First-principles data

## copper mercury tin selenide (Cu$_2$HgSnSe$_4$) (I-4)
DFT-PBEsol results
crystallographic density D$_x$: 6.521 g cm⁻³
⟨d$_{NN}$⟩: 2.449 angstrom
unit-cell parameter a: 5.775 angstrom
cell length c: 11.64 angstrom
average distance from the Se site to its 4 nearest neighbors: 2.513 angstrom
experiment: Cu2HgSnSe4 (tetragonal, I-42m): density 6.45 g/cm³ (experimental density)

## Cd$_4$Hg$_2$SeTe$_5$ (Cm)
MACE-MPA-0 (machine-learned potential) results
E$_f$: -0.40 eV atom⁻¹

## Ge$_2$Si$_7$C (Imm2)
vdW-DF2 results
E$_f$: 0.22 eV atom⁻¹

## InBi4Se7 (P-3m1), +2% biaxial strain in the (0001) plane
r²SCAN+rVV10 results
volume per atom: 28.8 Å^3/atom